When a (011̄2)-oriented Co surface [P6₃/mmc] (16.0 Å slab, relaxed in the 1×1 cell, cut between atomic planes 0.97 Å apart, for the Co atom 0.43 Å below the outermost atom) is calculated with DFT (PBEsol), the outward relaxation relative to the bulk-terminated position is -0.06 Å, the displacement parallel to the surface from the ideal bulk site is 0.01 Å, the net Bader charge is 0.02 e, the minimum Co-Co distance is 2.38 Å and the atomic moment μat is 1.84 μ_B.

We ran DFT (r2SCAN) on a (112̄0)-oriented Al₃Pd₂ surface [P3̄m1] (D513 structure, 16.9 Å slab, relaxed in the 1×1 cell, cut between atomic planes 2.11 Å apart, with Pd and Al outermost on both sides, for the Al atom 2.09 Å below the outermost atom) and found that its outward relaxation relative to the bulk-terminated position is 0.02 Å, its displacement parallel to the surface from the ideal bulk site is 0.01 Å, its net Bader charge is 1.75 e and its shortest Al-Pd interatomic distance is 2.514 Å.

We ran DFT (r2SCAN) on the (100) surface of TiAl [P4/mmm] (L10 structure, 15.9 Å slab, relaxed in the 1×1 cell, cut between atomic planes 1.99 Å apart, with Ti and Al outermost on both sides, for the Al atom 1.95 Å below the outermost atom) (remark: r2SCAN probably overstates the clean faces' magnetism) and found that its outward relaxation relative to the bulk-terminated position is 0.02 Å, its displacement parallel to the surface from the ideal bulk site is 0.00 Å, its net Bader charge is -0.67 e, its minimum Al-Al distance is 2.784 Å and its atomic moment μat is 0.02 μ_B.

We ran DFT (r2SCAN) on a (110)-oriented CuPd surface [Pm3̄m] (16.9 Å slab, relaxed in the 1×1 cell, cut between atomic planes 2.11 Å apart, with Cu and Pd outermost on both sides, for the outermost Pd atom) and found that its outward relaxation relative to the bulk-terminated position is -0.02 Å, its displacement parallel to the surface from the ideal bulk site is 0.00 Å, its net Bader charge is -0.25 e and its shortest Pd-Cu interatomic distance is 2.561 Å.

We ran DFT (r2SCAN) on the (10-11) surface of TiB2 [P6/mmm] (AlB2-type structure, 16.3 Å slab, relaxed in the 1×1 cell, cut between atomic planes 1.36 Å apart, with B outermost on both sides, for the outermost B atom) and found that its outward relaxation relative to the bulk-terminated position is -0.08 Å, its displacement parallel to the surface from the ideal bulk site is 0.09 Å, its net Bader charge is -0.83 e and its minimum B-B distance is 1.704 Å.

When a (110)-oriented CdSe surface [F4̄3m] (19.5 Å slab, relaxed in the 1×1 cell, cut between atomic planes 2.17 Å apart, with Cd and Se outermost on both sides, for the Se atom 2.39 Å below the outermost atom) is calculated with DFT (r2SCAN), the outward relaxation relative to the bulk-terminated position is -0.04 Å, the displacement parallel to the surface from the ideal bulk site is 0.00 Å, the net Bader charge is -0.80 e and the shortest Se-Cd interatomic distance is 2.6 Å.

When a (001)-oriented O₂Si surface [P4₁2₁2] (α-cristobalite structure, 20.7 Å slab, relaxed in the 1×1 cell, cut between atomic planes 0.79 Å apart, with O outermost on both sides, for the O atom 0.85 Å below the outermost atom) is calculated with DFT (r2SCAN) (remark: may depend on the slab's thickness; the slab may have begun to change phase, so it may depend on the thickness), the outward relaxation relative to the bulk-terminated position is 0.75 Å, the displacement parallel to the surface from the ideal bulk site is 1.08 Å, the net Bader charge is -1.62 e and the shortest O-Si interatomic distance is 1.601 Å.

We ran DFT (r2SCAN) on the (210) surface of Ir [Fm-3m] (15.5 Å slab, relaxed in the 1×1 cell, cut between atomic planes 0.86 Å apart, for the Ir atom 1.48 Å below the outermost atom) and found that its outward relaxation relative to the bulk-terminated position is 0.06 Å, its displacement parallel to the surface from the ideal bulk site is 0.03 Å, its net Bader charge is 0.02 e and its minimum Ir-Ir distance is 2.583 Å.

When the (211) surface of CoAl [Pm-3m] (16.1 Å slab, relaxed in the 1×1 cell, cut between atomic planes 1.15 Å apart, with Co and Al outermost on both sides, for the Co atom 0.13 Å below the outermost atom) is calculated with DFT (r2SCAN), the outward relaxation relative to the bulk-terminated position is -0.14 Å, the displacement parallel to the surface from the ideal bulk site is 0.11 Å, the net Bader charge is -1.76 e and the shortest Co-Al interatomic distance is 2.298 Å.

We ran DFT (PBEsol) on the step along [010] on the (100) surface of Ni [Fm3̄m] (unreconstructed, one layer high, from the vicinal (301) surface with terraces 5.2 Å wide, for the Ni atom with 11 neighbours within 2.94 Å) and found that its outward displacement from the bulk position normal to the vicinal surface is 0.04 Å, its average change from bulk in the lengths of bonds to neighboring atoms is -0.5 %, its centre of the occupied d band (εd − EF) is -2.03 eV and its atomic moment μat is 0.64 μ_B.

When the A step (close-packed, with a square microfacet) on the Ti-ended (111) surface of NTi [Fm3̄m] (unreconstructed, one layer high, from the vicinal (113) surface with terraces 4.3 Å wide, second lowest-energy edge termination in PBEsol at midway chemical potentials, whose least coordinated atom is Ti with 3 neighbours, with 0.33 more N atoms per period than the crystal and its terraces would have, for the N atom with 5 neighbours within 2.53 Å) is calculated with DFT (PBEsol), the outward displacement from the bulk position normal to the vicinal surface is 0.08 Å and the average change from bulk in the lengths of bonds to neighboring atoms is -1.7 %.

We ran DFT (r2SCAN) on the (01-12) surface of LiTaO3 [R3c] (LiNbO3-type structure, 18.7 Å slab, relaxed in the 1×1 cell, cut between atomic planes 1.03 Å apart, with Li outermost on one side and O on the other, on the side cut with O outermost, for the Ta atom 0.73 Å below the outermost atom) (remark: may depend on the slab's thickness) and found that its outward relaxation relative to the bulk-terminated position is 0.07 Å, its displacement parallel to the surface from the ideal bulk site is 0.13 Å, its net Bader charge is 2.90 e and its shortest Ta-O interatomic distance is 1.837 Å.

We ran DFT (r2SCAN) on a (211)-oriented OSr surface [Fm3̄m] (15.8 Å slab, relaxed in the 1×1 cell, cut between atomic planes 1.05 Å apart, with Sr and O outermost on both sides, for the O atom 1.37 Å below the outermost atom) (remark: may depend on the slab's thickness) and found that its outward relaxation relative to the bulk-terminated position is 0.15 Å, its displacement parallel to the surface from the ideal bulk site is 0.26 Å, its net Bader charge is -1.49 e and its shortest O-Sr interatomic distance is 2.346 Å.

When the step along [010] on the (100) surface of W [Im3̄m] (unreconstructed, one layer high, from the vicinal (901) surface with terraces 14.2 Å wide, mean over the W atoms with 13 neighbours within 3.28 Å) is calculated with DFT (PBEsol), the outward displacement from the bulk position normal to the vicinal surface is 0.02 Å, the average change from bulk in the lengths of bonds to neighboring atoms is -0.7 % and the centre of the occupied d band (εd − EF) is -2.98 eV.